Co3AgAl4 (space group Im-3m); WC; near-Fermi-level density of states (DOS, window half-width ≈ 0.2 eV): 0.508 states/eV per atom; spin polarization P close to the Fermi level: 21.16 %; highest spin moment of any atom: 0.387 μB